Computed values

Task: estimate the r2SCAN result for neutral B in an interstitial position in Hf3Zr3In [No. 176] (28-atom supercell).
Answer: near-Fermi-level density of states (DOS, window half-width ≈ 0.4 eV) 0.858 states/eV per atom

Q: What does HSE06+D3(BJ) give for Al replacing Sn in ZrSnSe4 [No. 11] (1-in-6 replacement)?
A: The calculated maximum gap around the Fermi energy is 0.952 eV and the calculated energy of the lowest unoccupied state relative to the highest occupied state is 0.000 eV.

Task: estimate the rSCAN result for Si6CSn5 [C2] (remark: doubtful: it includes the strain energy of another functional's geometry).
Answer: ΔH_f 0.29 eV/atom

Task: estimate the LDA result for a neutral Ni vacancy defect (5-fold site) in Ni5Ge3 [No. 193] (nickel-rich, 32 atoms/cell) (remark: doubtful: it includes the strain energy of another functional's geometry).
Answer: defect formation enthalpy ΔH_f 0.46 eV

Task: estimate the PBEsol result for W4Pt5Cu [P4/mmm].
Answer: frequency of the lowest Γ-point optical mode (negative values denote imaginary frequencies) 43.13 cm^-1

Q: What does r2SCAN give for the (10-10) surface of Fe2Co3Ga [P-3m1] (10.3 Å film)?
A: The mean distance to the closest neighbouring atom is 2.407 Å, the extent of the slab's atomic coordinates along the surface normal is 9.241 Å and the closest atom–atom distance is 2.332 Å.

Q: What does MACE-MPA-0 (machine-learned potential) give for a neutral Ta vacancy defect in Mg5Ta3N8 [No. 166] (32-atom supercell, elemental reference states)?
A: The defect formation enthalpy ΔH_f is 8.47 eV.

Task: estimate the r2SCAN result for a film with its surfaces parallel to the (11-20) planes of Ga4N3P (thickness t ≈ 8 Å (ordered-cell indices), As substitution at the outermost P sites).
Answer: ionisation energy 4.96 eV